Q: What does MACE-MPA-0 (machine-learned potential) give for CuCNSe [P63mc] (remark: without LO-TO splitting)?
A: The maximum zone-center phonon frequency (no LO-TO splitting) is 2206 1/cm.

Task: estimate the DFT-PBEsol result for MgBe$_{2}$SeS$_{2}$ [Cc, #9] (-2.4% uniaxial strain parallel to [001]) (remark: without LO-TO splitting).
Answer: maximum zone-center phonon frequency (no LO-TO splitting) 567 1/cm

Q: What does PET-MAD-S 1.6 (machine-learned potential) give for In2Ga5AlAs8 [P3m1] (remark: without LO-TO splitting)?
A: The maximum zone-center phonon frequency (no LO-TO splitting) is 371 1/cm.

Q: What does MACE-MPA-0 (machine-learned potential) give for RbB2NbO6 [R-3] (remark: doubtful; without LO-TO splitting)?
A: The maximum zone-center phonon frequency (no LO-TO splitting) is 1166 1/cm.

Q: What does DFT (LDA) give for Ga$_{2}$Se$_{2}$Te [R$\bar{3}$m, #166] (remark: without LO-TO splitting)?
A: The maximum zone-center phonon frequency (no LO-TO splitting) is 231 1/cm.

Task: estimate the DFT-PBEsol result for LuAgSe$_{2}$ [P2/m, #10] (remark: without LO-TO splitting).
Answer: maximum zone-center phonon frequency (no LO-TO splitting) 202 1/cm

Q: What does DFT (r2SCAN) give for CaMgAu$_{2}$ [P4/mmm, #123] (remark: without LO-TO splitting)?
A: The maximum zone-center phonon frequency (no LO-TO splitting) is 242 1/cm.

Q: What does hybrid DFT (HSE06) give for ScFeO$_{3}$ [Amm2, #38] (remark: not the ground state; without LO-TO splitting)?
A: The maximum zone-center phonon frequency (no LO-TO splitting) is 701 1/cm.

Q: What does DFT (r2SCAN) give for Cd$_{3}$ZnSTe$_{3}$ [R3m, #160] (remark: without LO-TO splitting)?
A: The maximum zone-center phonon frequency (no LO-TO splitting) is 269 1/cm.

Task: estimate the DFT-PBEsol result for cotunnite-type PbBr2 [Pnma] (remark: without LO-TO splitting).
Answer: maximum zone-center phonon frequency (no LO-TO splitting) 145 1/cm

Task: estimate the DFT (r2SCAN) result for chalcopyrite copper aluminum diselenide (+1.5% uniaxial strain parallel to [110]) (remark: without LO-TO splitting).
Answer: maximum zone-center phonon frequency (no LO-TO splitting) 362 1/cm

Q: What does hybrid DFT (HSE06) give for Ni$_{4}$N (tetranickel nitride) [Pm$\bar{3}$m, #221] (+2.4% biaxial strain in (001), no Poisson relaxation) (remark: without LO-TO splitting)?
A: The maximum zone-center phonon frequency (no LO-TO splitting) is 637 1/cm.